First-principles data

Q: What does DFT (r2SCAN) give for Sr2Cu2Ga3 (C2/m)?
A: The L* (CIELAB colour) is 80, the a* coordinate in CIELAB color space is -1, the b* value is 6 and the CIELAB chroma is 6.

Q: What does r²SCAN+U give for KFeF4 (Cmcm)?
A: The single-crystal elastic constant C11 is 152 GPa, the single-crystal elastic constant C12 is 27.8 GPa, the single-crystal elastic constant C13 is 25.9 GPa, the single-crystal elastic constant C22 is 50.8 GPa, the single-crystal elastic constant C23 is 26.7 GPa and the single-crystal elastic constant C33 is 135 GPa.